DFT results

1. Ba4IrAu in C2/c, Ir-193 Mossbauer data: r²SCAN+rVV10 isomer shift (IS) at the Ir site relative to Ir metal 3.08 mm/s
2. Na4CrIr3S8 in R-3m, 193Ir Mössbauer spectrum: r2SCAN isomer shift (IS) at the Ir site relative to Ir metal -0.94 mm/s
3. AuIrI4 in C2/c, 193Ir Mössbauer spectrum: r²SCAN+rVV10 isomer shift (IS) at the Ir site relative to Ir metal -1.52 mm/s
4. MgTi2Ir2 in P4/mbm, Ir-193 Mossbauer data: r2SCAN isomer shift (IS) at the Ir site relative to Ir metal 1.68 mm/s